First-principles data

r2SCAN run on Ag at the (221)[1-10] Σ9 STGB of bcc Mo, GB solute coverage = 1.12 atoms nm⁻² (remark: this method missed its lab check) finished: minimum segregation energy over all sites, relative to the most stable bulk Mo site (negative if bound) = -1.13 eV